DFT results

| Crystal | Symmetry | System | experiment | Functional | Remark | Result |
|---|---|---|---|---|---|---|
| Hf2ZrTiO8 | Pmm2, no. 25 | - | - | PBEsol | - | cell length a 3.521 Å; lattice parameter b 3.523 Å; cell length c 10.28 Å; mass per unit volume 8.125 g/cc; average nearest-neighbor distance ⟨d_NN⟩ 2.021 Å |
| Li2TaNbO6 | R-3, no. 148 | +2% uniaxial strain along [1-100], other dimensions held | - | PBEsol | doubtful | harmonic average of the effective mass of holes over crystal directions 1.732 mₑ |
| ZrNb2IrSi4 | Pm, no. 6 | - | - | PET-OMat-S (machine-learned potential) | - | lowest optical phonon frequency at Γ (imaginary shown as negative) 81.38 cm^-1 |
| tetragonal Mn2Sb | P4/nmm | -2.4% biaxial strain in the (001) plane | unstrained Mn2Sb (Cu2Sb type, P4/nmm): ordered moment = 2.13 μB (for Mn, Mn I site) | LDA | - | electronic density of states near the Fermi level (within about 0.4 eV) 0.920 states/eV per atom; maximum local spin moment 2.867 μB |
| TiTaNbMo3 | Cmm2, no. 35 | +1.5% shear strain between [001] and [010] | - | LDA | - | calculated band gap 0.00 eV |
| La2FeAlO6 | R-3, no. 148 | -1.6% biaxial strain in the (0001) plane | - | PBEsol | doubtful: the run may have ended in a false, metastable or unconverged electronic or spin state | calculated band gap 0.00 eV |
| ordered GaSe0.5S0.5 | - | 2D form, -1% biaxial strain in its plane | - | revPBE | - | calculated lowest direct bandgap 2.514 eV |
| BePbSeS | Pmm2, no. 25 | - | - | PBEsol | - | electronic density of states near the Fermi level (within about 0.2 eV) 0.071 states/eV per atom |
| Li2ZnGeO4 | C2/m, no. 12 | - | - | PBEsol | - | volume 8.9 Å^3/atom |
| BaSnNb2O6 | P4/mmm, no. 123 | - | - | PBEsol | - | volume 13.3 Å^3/atom |
| Na2Ni2CS | P4mm, no. 99 | - | - | LDA | - | electronic density of states near the Fermi level (within about 0.2 eV) 0.422 states/eV per atom |
| La2RuScO6 | Fm-3m, no. 225 | - | - | SevenNet-l3i5 (machine-learned potential) | - | heat of formation -2.68 eV per atom |
| Ti2CoNiSi2 | Amm2, no. 38 | +3% biaxial strain in the (010) plane | - | PBEsol | - | cell length a 7.539 Å; lattice parameter b 10.15 Å; cell length c 6.175 Å; mass per unit volume 5.681 g/cc; average nearest-neighbor distance ⟨d_NN⟩ 2.400 Å; smallest first-neighbour distance of cobalt 2.287 Å |
| TiNbN2 | P4/mmm, no. 123 | - | - | r2SCAN | - | electronic density of states near the Fermi level (within about 0.2 eV) 0.421 states/eV per atom; mean Fermi speed 8.550 10⁵ m/s |
| ordered ZrSe0.5Te1.5 | P-3m1, no. 164 | P-3m1 order with 5% unlike pairs | - | PBE+D3(BJ) | - | heat of formation -0.88 eV per atom |
| Ir3Ge7 | Im-3m, no. 229 | -0.5% uniaxial strain along [001] | unstrained Ir3Ge7 (Im-3m): band gap = 0 eV (a metal, no gap) | r2SCAN | - | calculated band gap 0.00 eV |